DFT results

Calculations on an O atom (bonded to 1 Ga and 2 Zn; 3.93 Å from the defect) at interstitial H (charge +1; as a hydroxyl; nearest metals Zn at 2.3 Å, Zn at 2.3 Å, Zn at 2.5 Å, In at 2.6 Å and Ga at 2.9 Å) in amorphous InGaZnO₄ (a-InGaZnO₄) with HSE06 on r2SCAN geometries (remark: such values missed their lab check; a learned potential made the glass; the sign means little, as η is near 1) yield a ¹⁷O QCC (C_Q) of 3.14 MHz. With LAK on r2SCAN geometries, we obtain for an O atom (bonded to 3 Ga at 1.88 to 1.96 Å) in amorphous multicomponent oxide with In, Ga and Zn cations in a mole ratio of 1:3:2 (undefected host, quenched structure no. 4) (remark: such values missed their lab check; a learned potential made the glass) a ¹⁷O QCC (C_Q) of 4.36 MHz. With LAK on r2SCAN geometries, we obtain for an O atom (bonded to 2 In, 1 Ga and 1 Zn at 1.90 to 2.17 Å) in amorphous In-Ga-Zn oxide (In:Ga:Zn = 4:2:3) (defect-free, quenched sample 1) (remark: such values missed their lab check; a learned potential made the glass) a ¹⁷O QCC (C_Q) of 1.62 MHz.